DFT results

According to transition-state theory on r²SCAN+rVV10, the reaction Ru(tmm)(CO)3 → Ru(tmm)(CO)2* + CO (Ru(tmm)(CO)3 = tricarbonyl(trimethylenemethane)ruthenium) on non-crystalline Al<sub>2</sub>O<sub>3</sub> with 7.2 surface OH groups per square nanometer (at a gas pressure of 10 Pa, in a 1.11 nm² simulation cell) (remark: this method missed its lab check on sticking probabilities; a lower path may exist; one patch of a glass that a learned potential made; the slab has a lower form) has a Arrhenius activation energy of the reaction from the adsorbed state (250 °C) of 1.55 eV, a log10 of the prefactor of the reaction from the adsorbed state in s⁻¹ (250 °C) of 13.2, a log10 of the rate constant of the reaction from the adsorbed state in s⁻¹ (250 °C) of -1.7, a log10 of the reverse rate constant in s⁻¹ (250 °C) of 7.5 and a log10 of the reaction probability per collision (250 °C) of -12.7. According to GGA-PBEsol, the band of the bend of NH bonded to two Si (one mode per cell) at the reacting site before the step N-MoF5* + NH3 → N-MoF4(NH2)* + HF (earlier: MoF6 binds at N-H and loses F as HF; one surface proton had also moved) on β-Si3N4(0001) with 6.0 NH2 and 6.0 NH per nm² (1.5 nm² cell) (remark: such values missed their lab check in r2SCAN+rVV10) has a harmonic wavenumber of 1202 cm-1. According to transition-state theory on ωB97M(2)//PBE0-D3(BJ), the gas-phase reaction Sn(NEtMe)2 → Sn(NHMe)(NEtMe) + C2H4 (remark: not checked against measurements) has a log10 of the high-pressure rate constant in s⁻¹ (200 °C) of -16.4, a log10 of the high-pressure rate constant in s⁻¹ (300 °C) of -11.2 and a log10 of the high-pressure rate constant in s⁻¹ (400 °C) of -7.4. At the HSE06 ΔSCF on r²SCAN+rVV10 geometries level, a Br atom (in Br2Hf; bonded to Hf; one of 2 alike) of the adsorbed product of the step O-H* + O-HfBr3* → (O)2HfBr2* + HBr (earlier: HfBr4 binds at O-H and loses Br as HBr) on non-crystalline SiO<sub>2</sub> carrying 4.1 OH per nm² of surface (areal coverage of 0.69 per square nanometer) (remark: not checked against measurements; one small patch, and a learned potential made the glass; the surface is metastable, as it has a lower form; the product may have lower forms) shows a core-level Br 3d5/2 binding-energy shift (relative to Br bonded to Hf in gaseous HfBr4) of -0.61 eV.